[MACE-MPA-0 (machine-learned potential)] Zn5Se4Te in I4/mmm, no. 139: lowest optical-branch frequency at the BZ center (negative for an imaginary mode) = -34.07 cm-1
[TPSS] LiBi in R-3m, no. 166: formation energy per atom = -0.38 eV atom⁻¹
[PBEsol] In3Ga4SbAs6 in Cm, no. 8: formation energy per atom = -0.21 eV atom⁻¹
[MACE-MPA-0 (machine-learned potential)] Ag3Bi2 in C2/m (remark: without LO-TO splitting): top zone-centre optical mode = 156 cm-1